Simulation summary

BLYP run on MgHg3RhNi (space group C2/m) finished: cell volume per atom = 22.2 Å3/atom
DFT-HSE06 run on RbCs2P (space group Fm-3m, #225) finished: ΔHf = -0.06 eV atom⁻¹